1. alpha-quartz GeO2 in P3121, #152, Ni_{Ge}: DFT-r2SCAN (remark: this charge state isn't settled) on-site magnetic moment of Ni in the 0 charge state, integrated over the PAW sphere 2.07 Bohr magnetons, on-site magnetic moment of Ni in the -1 charge state, integrated over the PAW sphere 2.00 Bohr magnetons, on-site magnetic moment of Ni in the -2 charge state, integrated over the PAW sphere 1.68 Bohr magnetons